[PBEsol on r2SCAN+rVV10 geometries] unsupported (001) nanosheet comprising 6 cationic layers of orthorhombic Pca21-HfO2, polar direction c, 1×2 lateral cell, positive face capped with 2 OH⁻ and negative face with 2 H⁺, 2 Sm atoms on the Hf sublattice and 1 vacant O site per 52 Å² cell, dopants confined to the outermost cation layer of the positive-polarity face (remark: the same calculation in r2SCAN+rVV10 missed its lab check; includes a lasting rearrangement of the host; the doped film is only metastable with the dopants in the middle): segregation energy from the film's middle (negative if favorable) = -0.353 eV per Sm